compound	space group	system	functional	result
tetragonal Nb6MnRu intermetallic	I4/mmm, no. 139	99Ru Mössbauer spectrum	r²SCAN	Ru isomer shift δ (vs. Ru metal) 0.15 mm/s; ruthenium nuclear quadrupole coupling e²Qq -0.52 mm/s; ruthenium electric field gradient (Vzz) -6.77 ×10²¹ V/m²; (Vxx − Vyy)/Vzz at the Ru site 0.00
Fe3RuIr12	P4/mmm	99Ru Mössbauer spectrum	r²SCAN	Ru isomer shift δ (vs. Ru metal) -0.17 mm/s; ruthenium nuclear quadrupole coupling e²Qq -0.07 mm/s; ruthenium electric field gradient (Vzz) -0.89 ×10²¹ V/m²; (Vxx − Vyy)/Vzz at the Ru site 0.51
cubic ThRu3C (thorium ruthenium carbide)	Pm-3m, no. 221	99Ru Mössbauer spectrum	r²SCAN	Ru isomer shift δ (vs. Ru metal) -0.37 mm/s; ruthenium nuclear quadrupole coupling e²Qq -0.24 mm/s; ruthenium electric field gradient (Vzz) -3.15 ×10²¹ V/m²; (Vxx − Vyy)/Vzz at the Ru site 0.00
trigonal YScRuO6 (yttrium scandium ruthenium oxide)	P-31c, no. 163	99Ru Mössbauer spectrum	r²SCAN	Ru isomer shift δ (vs. Ru metal) 0.29 mm/s; ruthenium nuclear quadrupole coupling e²Qq 0.42 mm/s; ruthenium electric field gradient (Vzz) 5.44 ×10²¹ V/m²; (Vxx − Vyy)/Vzz at the Ru site 0.00
monoclinic Y3RuI3 (yttrium ruthenium iodide)	P2_1/m, no. 11	99Ru Mössbauer spectrum	r2SCAN+rVV10	Ru isomer shift δ (vs. Ru metal) 0.24 mm/s; ruthenium nuclear quadrupole coupling e²Qq -1.01 mm/s; ruthenium electric field gradient (Vzz) -13.1 ×10²¹ V/m²; (Vxx − Vyy)/Vzz at the Ru site 0.42
cubic ZrRuRhAl intermetallic	F-43m, no. 216	99Ru Mössbauer spectrum	r²SCAN	Ru isomer shift δ (vs. Ru metal) -0.40 mm/s; ruthenium nuclear quadrupole coupling e²Qq 0.00 mm/s
orthorhombic Ca2RuP4 (calcium ruthenium phosphide)	Pbca, no. 61	99Ru Mössbauer spectrum	r²SCAN	Ru isomer shift δ (vs. Ru metal) -0.37 mm/s; ruthenium nuclear quadrupole coupling e²Qq 0.93 mm/s; ruthenium electric field gradient (Vzz) 12.0 ×10²¹ V/m²; (Vxx − Vyy)/Vzz at the Ru site 0.14
tetragonal Hf4RuZn3 intermetallic	P4/mmm, no. 123	99Ru Mössbauer spectrum	r²SCAN	Ru isomer shift δ (vs. Ru metal) -0.02 mm/s; ruthenium nuclear quadrupole coupling e²Qq -0.26 mm/s; ruthenium electric field gradient (Vzz) -3.32 ×10²¹ V/m²; (Vxx − Vyy)/Vzz at the Ru site 0.00